Crystal	Space group	Method	Computed least direct gap [eV]
CaCrO4	I41/amd	HSE06	3.68
Zn2As2S	P2221	HSE06	2.33